Computed values

PBEsol predicts that the Au-Tl-Pb compound Au$_{2}$TlPb (P$\bar{6}$m2, #187) has a volumetric mass density of 13.76 g/cm³ and a DOS at the Fermi level of 0.39 per eV per atom. r2SCAN predicts that CaZnSe$_{4}$C$_{4}$N$_{4}$ (P$\bar{1}$, #2) has a volumetric mass density of 2.91 g/cm³, an energy relative to the most stable decomposition products of 384 meV per atom and an energy of cohesion of 4.59 eV per atom. r2SCAN+rVV10, for the best-conducting or the mean polarisation predicts that the sodium tin arsenide NaSn$_{2}$As$_{2}$ (R$\bar{3}$m, #166) has an interband onset energy (interband ε₂ = 1, best-conducting or average polarisation) of 0.82 eV and a first plasmon energy E$_{p}$ (best-conducting or mean polarisation) of 0.64 eV. HSE06+D3 gives Lu2SiBr2 (P-3m1) a calculated E$_{gap}$ of 0.24 eV.